DFT results

B3LYP-D4/C-PCM gives TS3 for Ga–Sb cleavage by HCl in the GaSb cluster model Ga(OH)2(H2O)-SbH2 in aqueous solution (3 further explicit waters, etchant at 1 mol/L, its parts already together, a path on which the metal first binds the new group; at this point: Ga-O forms and Ga-Sb breaks) a distance between the central Ga and the leaving Sb of 2.703 Å, an imaginary frequency magnitude of 74 1/cm, an incipient Ga–O bond length of 2.883 Å and a bond angle between the attacking and departing groups of 165 deg. harmonic transition-state theory on r²SCAN+rVV10//rev-vdW-DF2 predicts that the elementary step CNH* + * → NH* + C* on Co(0001) (remark: the same calculation in rev-vdW-DF2 missed its lab check on barriers) has a lg(k_fwd/s⁻¹) at 200 °C of -2.0, a lg(k_fwd/s⁻¹) at 300 °C of 0.4, a lg(k_fwd/s⁻¹) at 400 °C of 2.0 and a log₁₀(k_−1/s⁻¹), reverse step, per site with θ = 1 for each reacting adsorbate, T = 300 °C of 3.1. transition-state theory on HSE06-D3(BJ)//r²SCAN+rVV10 predicts that FC6H4NH2 adsorbed on methylated a-SiO2 representing SiOCH, with surface densities of 2.8 nm⁻² for Si-CH3 and 1.4 nm⁻² for OH (surface cell area 1.45 nm², p = 10 Pa) (remark: not checked against measurements; one patch of a glass that a learned potential made; the slab may have a lower form) has a log10 of the equilibrium site occupancy (fraction of sites) by the intact molecule at 250 °C, neglecting reactions of -4.4. a mean-field microkinetic model on optB88-vdW//rev-vdW-DF2 (worse than guessing on published processes) predicts that ruthenium thermal ALD on the Ru(10-15) surface by alternating RuO4 and N2H4 pulses (doses: 10 Pa for 2 s then 100 Pa for 10 s, with 5 s purges) (remark: this model missed its lab check; every site acts as a step edge in the model) has a lower limit of the ALD temperature window (scanned from 50 to 400 °C) of 200 °C and a high-temperature end of the ALD window for a scan from 50 to 400 °C of 375 °C. HSE06 hybrid DFT gives N on O's site in amorphous InGaZnO4 (at an O site originally bonded to Ga at 2.02 Å, In at 2.11 Å, In at 2.16 Å, In at 2.29 Å) (remark: a learned potential made the glass; not checked against measurements, and a related check on crystals missed; a single hole may be bound too weakly; one site in one model) a (0/1−) charge transition level below the CBM of 1.16 eV and a (0/1−) charge transition level above the VBM of 1.49 eV. r²SCAN+rVV10//rev-vdW-DF2 gives CH3 adsorbed on Si-terminated IrSi(011) (axes b < a < c) precovered with 3.2 (Cp) per nm² (slab cell with a surface area of 1.57 nm²) (remark: the same calculation in rev-vdW-DF2 missed its lab check on clean surfaces) an adsorption energy (negative values indicate binding) of -2.01 eV. optB88-vdW//rev-vdW-DF2 predicts that SiClN(CH3)2(ads) → SiN(CH3)2(ads) + Cl(ads) on Si-terminated NbSi2(10-12) (remark: the same calculation in rev-vdW-DF2 missed its lab check) has an activation energy from the adsorbed reactant of 0.69 eV. HISS predicts that defect complex V_O + 2 F near the heterointerface of an amorphous HfO2 film on amorphous InGaZn4O7 (at a depth of 0.9 Å in amorphous InGaZn4O7 from interface 2) (remark: one site in one model; a nearby site is lower; a lower state of another sort isn't counted; a lower structure may be missing; not checked against measurements) has a passivation energy gain relative to 2 free F atoms (positive = bound), for the Fermi level at EV in a-InGaZn4O7 of 5.42 eV and a passivation energy gain relative to 2 free F atoms (positive = bound), for a midgap Fermi level in a-InGaZn4O7 of 8.82 eV. optB88-vdW//rev-vdW-DF2 gives the loss of one Br atom from adsorbed BHBr to the Mo(110) surface, leaving BH* and Br* (remark: not checked against measurements) an energy of reaction with all species adsorbed separately of -0.93 eV. GGA-PBEsol gives a single Mo adatom on the Cu(100) surface whose outermost layer is one-quarter Ru (remark: the adatom is metastable, as it's lower once it enters or rearranges the surface; the added element's arrangement is assumed) an energy change upon incorporation by exchange with a surface atom of -1.186 eV. r2SCAN meta-GGA gives Fe on B's site in cubic BAs (space group F-43m) (neutral, 1 unpaired electron) (remark: rough, as its spin state depends on the k-points) a Fe displacement from the ideal lattice site of 0.07 Å. r2SCAN meta-GGA gives the junction of (001)-oriented rock-salt ZrN with (111)-oriented face-centered cubic rhodium (from bottom to top, interface supercell of 3:5 surface cells, strain no more than 1.2%, close-packed rows 14° off those of the crystal before) (remark: an idealized interface) a net Bader charge per unit area of the lower ZrN of 5.2 e/nm² and a net Bader charge per unit area of the upper Rh of -5.2 e/nm². HSE06 on r²SCAN geometries gives an In atom (bonded to 5 O; 3.00 Å from the defect) at interstitial H (charge +1; as a hydroxyl; nearest metals Zn at 2.4 Å, Ga at 2.5 Å, Zn at 2.7 Å, Zn at 2.7 Å and Zn at 2.7 Å) in amorphous indium gallium zinc oxide with an atomic ratio of In:Ga:Zn = 1:1:4 (remark: such values missed their lab check, which had only other elements; a learned potential made the glass; includes a lasting rearrangement of the glass) a ¹¹⁵In NQCC (C_Q) of -204 MHz. RPBE on r²SCAN geometries predicts that glide by [001] on the (110) slip plane of NiGa (space group Pm-3m) (remark: not checked against measurements) has a γus (normal relaxation only) of 578 mJ/m². r2SCAN meta-GGA predicts that interstitial Hf in amorphous TiN (relaxation started from the biggest holes in the network, averaged over sites) (remark: a learned potential made the glass) has a QB(Hf) at the TS of the lowest-Ea hop of 1.96 e, a V_Bader(Hf) at the lowest-barrier saddle point of 11.7 Å^3, a Hf magmom at the transition state of the easiest hop of 0.0 μB and a dNN(Hf) at the saddle point of the lowest-barrier hop of 2.06 Å. RPBE//rev-vdW-DF2 gives the reaction Ti(N(CH3)2)2(NH2)Cl* → Ti(N(CH3)2)2(NH)Cl* + H* on N/Ti-terminated TiN(100) (remark: this method puts whole depositions too far uphill) an energy of reaction with all species adsorbed separately of 0.42 eV.